First-principles data

## orthorhombic SrFeBO4 (space group Ccc2, #37)
PBE+U results
mean atomic volume: 15.6 Å³/atom

## CaCd2 (space group I4/mmm)
PBEsol results
mean atomic volume: 24.4 Å³/atom